Calculations on an O atom (bonded to 2 In, 1 Ga and 1 Zn; 3.86 Å from the defect) (the higher in coupling of 2 such) at interstitial H (charge +1; as a hydroxyl; nearest metals Ga at 2.3 Å, Ga at 2.4 Å, In at 2.6 Å, Ga at 3.0 Å and Ga at 3.0 Å) in amorphous InGaZnO4 cooled from the melt at 3 K/ps with LAK on r²SCAN geometries (remark: such values missed their lab check; a learned potential made the glass; the sign means little, as η is near 1) yield a ¹⁷O C_Q of 2.29 MHz.